Computed values

According to PBEsol, La2PdNiSb2 (lanthanum palladium nickel antimonide) [P-6m2] has a bulk modulus of 89 GPa. According to HSE03, HfRh6Ga intermetallic [P4/mmm] has a calculated band gap of 0.00 eV. According to SevenNet-0 (machine-learned potential), KAuICl [R3m] has a formation energy of -1.06 eV per atom. According to r2SCAN, KCoSe2 (potassium cobalt selenide) [R3m] has a formation energy of -0.70 eV per atom.